Calculated properties

Calculations on Sr3Ta2TiO9 [P-3m1] (-2.4% uniaxial strain along [11-20]) with DFT (r2SCAN) yield a unit cell dimension a of 5.641 Å, a unit-cell parameter c of 6.984 Å, a mass density of 7.156 g/cm3, a mean NN distance of 2.138 Å, a minimum first-shell coordination distance d_min of Ti of 1.978 Å and a largest Ti–ligand distance in the first coordination shell of 2.005 Å.

Calculations on B7N2P5 [I-4m2] with DFT (r2SCAN) yield a mass density of 3.081 g/cm3, a mean NN distance of 1.840 Å, a unit cell dimension a of 3.047 Å, a unit-cell parameter c of 30.02 Å and a ⟨dNN⟩ (B site, 4-fold coordination) of 1.866 Å.

With DFT (r2SCAN), we obtain for CsTcF6 [R-3m, no. 166] (+1.5% biaxial strain in the (0001) plane) an E_strained − E_unstrained of 0.254 meV atom⁻¹ and a mean in-plane stress (negative in compression) of 0.360 GPa.

With DFT (r2SCAN), we obtain for strontium carbide (SrC2) [P-1, no. 2] (on the lattice of CaC2) a theoretical bandgap energy of 1.44 eV.